Computed values

formula & symmetry & theory & remark & formation energy referenced to the Amm2 phases of Y$_2$OsNiGe$_4$ and Y$_2$OsNiSi$_4$ [meV per atom] \\
\hline
Y$_2$OsNiSi$_2$Ge$_2$ & Pm & vdW-DF-cx & doubtful: it includes the strain energy of another functional's geometry & 5.102 \\